Crystal  Symmetry  Case  Theory  Remark  Electron affinity (EA) [eV]
(11-20)-oriented Al4InP3Sb2 surface  R3m  8.2 Å thick  DFT-HSE06  -  4.0
(110)-oriented Cr2MnAg2S6 surface  C2/m  10.1 Å thick  HLE16  -  6.4
(101)-oriented ZrRb2Cl4Br2 surface  I4/m  17.9 Å thick  r2SCAN+rVV10  -  3.3
(010)-oriented TeO2 surface  Ima2  13.1 Å thick  DFT-r2SCAN  -  4.1
(100)-oriented In5AsSb4 surface  I-4  20.3 Å thick  GAM  -  3.6
(11-20)-oriented Ga3InN2Sb2 surface  R3m  3.8 Å thick  DFT-r2SCAN  -  3.6
Ga6PAs5  Cm  (010) surface, 6.0 Å film  DFT-PBEsol  -  4.9
GeO  -  sheet  HISS  -  2.5
Ba4SbBr5  C2/m  (010) surface, 9.8 Å film  DFT-r2SCAN  -  2.6
Ba4PbAt4  C2/m  (110) surface, 9.6 Å film  N12-SX  -  2.1
PtSSe  Pm  two-dimensional (2D) nanosheet, layer count 1  DFT-PBEsol  -  4.4
Hg2ZnS3  Cmc21  (010) surface, 7.0 Å film  r2SCAN+D3(BJ)+SOC  -  4.4
Mo2W3S10  -  neutral W antisite on the Mo site (site 1 of 2) in a sheet, supercell size: 30 atoms  DFT-r2SCAN  -  4.2
(11-20)-oriented CuMgP surface  P6_3mc  5.9 Å thick  vdW-DF2  doubtful: the cells may differ in a second way, such as a distortion that only some of them made, so their differences needn't come from the stated change  3.8
LaO2  Amm2  (010) surface, 3.7 Å film  DFT (LDA)  -  1.4
(010)-oriented YSeO3F surface  P2_1/m  14.0 Å thick  HISS  -  1.9